Calculated properties

Ti6PtTe2 [P-62m, No. 189]
functional: r2SCAN meta-GGA
worst-axis resistivity scaling figure of merit ρ_0 × λ: 60.4 ×10⁻¹⁶ Ω m²

Hf3Fe2 [P4/mmm, No. 123]
functional: r2SCAN meta-GGA
distance between the nearest hafnium and iron atoms: 2.71 Å
first-neighbor distance r(Hf–Hf): 3.09 Å